First-principles data

At the r²SCAN+rVV10 level, Si(OEt)4 adsorbed on α-cristobalite SiO2(101) with 2.4 OSiMe3 and 2.4 OH per nm² (coverage 0.61 per nm², intact) (remark: one of several forms of this termination) shows a length of the shortest O-H···O H-bond, measured from the surface H atom to the acceptor of 1.82 Å, a largest change in C–O bond distance upon adsorption of 0.021 Å and a largest change in Si–O bond distance upon adsorption of -0.010 Å. According to r²SCAN+rVV10, BuNH2 adsorbed on amorphous Si2N2O with 1.7 NH2, 3.4 OH and 3.4 NH per nm² (non-dissociative adsorption, θ = 0.85 nm⁻²) (remark: one small patch, and a learned potential made the glass; the surface is metastable, as it has a lower form) has a minimum H-bond length, surface O-H···N (H···acceptor distance) of 1.44 Å and a largest change in C–N bond distance upon adsorption of 0.010 Å. At the r²SCAN+rVV10 level, EtI adsorbed on amorphous Si3N4 with 4.3 NH2 and 4.3 NH per nm² (non-dissociative adsorption, θ = 0.86 nm⁻²) (remark: one small patch, and a learned potential made the glass; the surface is metastable, as it has a lower form) shows a minimum H-bond length, surface N-H···I (H···acceptor distance) of 2.88 Å, a largest change in I–C bond distance upon adsorption of 0.011 Å, a largest change in C–H bond distance upon adsorption of 0.007 Å and a largest change in C–C bond distance upon adsorption of -0.002 Å. At the r²SCAN+rVV10 level, SiMe3Cl adsorbed on hydroxylated anatase TiO2(001), with 4.7 terminal OH per nm² (non-dissociative adsorption, θ = 0.78 nm⁻²) (remark: the real surface's reconstruction is left out) shows a minimum H-bond length, surface O-H···Cl (H···acceptor distance) of 2.26 Å and a largest change in Si–Cl bond distance upon adsorption of 0.032 Å. At the r²SCAN+rVV10 level, atomic Cl adsorbed on TiN(111), with a full layer of NH in the places of the next N (1.08/nm² coverage) (remark: an idealized termination) shows a minimum H-bond length, surface N-H···Cl (H···acceptor distance) of 2.17 Å. According to r²SCAN+rVV10, SiMe3(NMe2) adsorbed on Si(100)-(2×1), with one OH and one H on each dimer, and every OH on the same side of the row (non-dissociative adsorption, θ = 0.85 nm⁻²) has a minimum H-bond length, surface O-H···N (H···acceptor distance) of 1.60 Å, a largest change in Si–N bond distance upon adsorption of 0.039 Å, a largest change in Si–C bond distance upon adsorption of -0.019 Å and a largest change in C–N bond distance upon adsorption of 0.016 Å. According to r²SCAN+rVV10, SiH2(NHtBu)2 adsorbed on 4H-SiC(0001), with one OH on each top Si atom (non-dissociative adsorption, θ = 0.56 nm⁻²) (remark: an idealized termination) has a minimum H-bond length, adsorbate N-H···O (H···acceptor distance) of 2.29 Å. According to r²SCAN+rVV10, HF adsorbed on hydroxylated α-Al2O3(0001), with 5.1 terminal OH and 5.1 bridging OH per nm² (coverage 0.73 per nm², intact) (remark: at best metastable, as a reacted form is lower in r2SCAN+rVV10) has a minimum H-bond length, adsorbate F-H···O (H···acceptor distance) of 1.41 Å and a largest change in F–H bond distance upon adsorption of 0.088 Å. According to r²SCAN+rVV10, EtOH adsorbed on Si0.5Ge0.5(100)-(2×1), with one Cl on each dimer atom (non-dissociative adsorption, θ = 0.82 nm⁻²) (remark: one random arrangement of the alloy) has a minimum H-bond length, adsorbate O-H···Cl (H···acceptor distance) of 2.38 Å, a largest change in C–O bond distance upon adsorption of 0.014 Å and a largest change in C–H bond distance upon adsorption of -0.010 Å. At the r²SCAN+rVV10 level, MeOH adsorbed on bare α-MoO3(010) (non-dissociative adsorption, θ = 0.77 nm⁻²) shows a closest H···O hydrogen-bonding contact from adsorbate O-H to the acceptor O of 2.18 Å, a largest change in C–O bond distance upon adsorption of 0.008 Å, a largest change in C–H bond distance upon adsorption of -0.002 Å and a largest change in O–H bond distance upon adsorption of 0.002 Å. At the r²SCAN+rVV10 level, HCl adsorbed on the hydroxylated (110) surface of rutile SnO₂ carrying 4.7 terminal and 4.7 bridging OH per nm² (non-dissociative adsorption, θ = 0.78 nm⁻²) (remark: at best metastable, as a reacted form is lower in r2SCAN+rVV10) shows a minimum H-bond length, adsorbate Cl-H···O (H···acceptor distance) of 1.34 Å and a largest change in Cl–H bond distance upon adsorption of 0.170 Å. At the r²SCAN+rVV10 level, SiMe3Cl adsorbed on hydroxylated wurtzite ZnO(0001), with 5.6 bridging OH per nm² (non-dissociative adsorption, θ = 0.92 nm⁻²) (remark: the slab has an unscreened polarization field; at best metastable, as a reacted form is lower in r2SCAN+rVV10) shows a minimum H-bond length, surface O-H···Cl (H···acceptor distance) of 2.54 Å and a largest change in Si–Cl bond distance upon adsorption of 0.017 Å. According to r²SCAN+rVV10, SiMe3(NMe2) adsorbed on hydroxylated β-Ga2O3(010), with 5.8 terminal OH and 5.8 bridging OH per nm² (coverage 0.73 per nm², intact) has a minimum H-bond length, surface O-H···N (H···acceptor distance) of 1.72 Å, a largest change in Si–N bond distance upon adsorption of 0.031 Å and a largest change in C–N bond distance upon adsorption of 0.014 Å.